A neutral In vacancy (V_In) (site 6 of 8) in In8P5As3 in P3m1, trigonal (48-atom cell, chemical potentials of the pure elements) was studied in vdW-DF-cx (remark: doubtful: it includes the strain energy of another functional's geometry), where its formation enthalpy equals 3.64 eV.
Within PBEsol, neutral Te on the Ir site (Te_Ir) in PdIrLa4Te2 in P2/m, monoclinic (32-atom cell, chemical potentials of the pure elements) is found to have a formation enthalpy of -1.79 eV.
Within PBEsol, a neutral P vacancy (V_P) (site 1 of 4) in AlIn5P4Sb2 in P3m1, trigonal (36-atom cell, chemical potentials of the pure elements) (remark: doubtful) is found to have a formation enthalpy of 1.50 eV.
A neutral Mg vacancy (V_Mg) (next to 2 Bi and 10 Mg) in BiMg8 in I4/mmm, tetragonal (72-atom supercell, Mg-rich conditions) was studied in HSE06 (remark: doubtful: it includes the strain energy of another functional's geometry), where its formation enthalpy equals 0.54 eV.
A neutral B vacancy (V_B) in Hf4BN3 in Pm-3m, cubic (32-atom cell, chemical potentials of the pure elements) was studied in PET-MAD-S 1.6 (machine-learned potential), where its formation enthalpy equals 1.12 eV.
A neutral Au interstitial (Au_i) in AlZn4Au3Sr2 in P-4m2, tetragonal (30-atom cell, chemical potentials of the pure elements) was studied in r2SCAN, where its formation enthalpy equals 0.57 eV.
Within r2SCAN, a neutral In vacancy (V_In) (site 5 of 6) in GaIn6Te4Se3 in Cm, monoclinic (42-atom cell, chemical potentials of the pure elements) is found to have a formation enthalpy of 0.21 eV.
Within PET-OMat-S (machine-learned potential), a neutral Rh vacancy (V_Rh) in Au4RhMg2 in I4/mmm, tetragonal (28-atom cell, chemical potentials of the pure elements) is found to have a formation enthalpy of 1.31 eV.
A neutral H interstitial in Cr3As in Pm-3n (32-atom cell, from the pure elements) was studied in rev-vdW-DF2 (remark: doubtful: it includes the strain energy of another functional's geometry), where its formation enthalpy equals 0.97 eV.
A neutral Ga vacancy (V_Ga) in Ga2ZnSc3 in P4/mmm, tetragonal (24-atom cell, chemical potentials of the pure elements) was studied in PBEsol, where its formation enthalpy equals 1.72 eV.
Within SevenNet-0 (machine-learned potential), a neutral Li vacancy (V_Li) in Li6PO5Cl in F-43m, cubic (52-atom cell, chemical potentials of the pure elements) is found to have a formation enthalpy of 3.81 eV.
Within MACE-MPA-0 (machine-learned potential), neutral Mg on the Zn site (Mg_Zn) (14-fold site) in Zn9Cu3Mg in P-1, triclinic (26-atom cell, chemical potentials of the pure elements) is found to have a formation enthalpy of -0.13 eV.